Au<sub>3</sub>Nb<sub>12</sub>Ta (space group Pmmm, no. 47)
functional: r2SCAN
DOS at the Fermi level: 1.06 per eV per atom

CuAgSb<sub>2</sub>Se<sub>4</sub> (space group C2, no. 5)
functional: r2SCAN+rVV10
DOS at the Fermi level: 0.017 per eV per atom

TlCdEu<sub>2</sub> (space group Fm-3m, no. 225)
functional: r2SCAN
DOS at the Fermi level: 0.73 per eV per atom

GaCrMo<sub>2</sub> (space group Ama2, no. 40)
functional: r2SCAN
DOS at the Fermi level: 0.57 per eV per atom